{"formula": "ZrSi2", "sg": "Cmcm", "case": "copper substituting for silicon, the 4c Si site whose nearest neighbor is Si at 2.39 Å", "xc": "RPBE", "remark": "not checked against measurements", "ΔE_f relative to the most stable Cu site (Zr-rich limit set by E_f = 0 for a native defect) [eV]": 0.00, "ΔE_f relative to the most stable Cu site (Si-rich limit set by E_f = 0 for a native defect) [eV]": 0.62, "relative formation energy of Cu (most stable site = 0) at chemical potentials midway between the two limits [eV]": 0.00}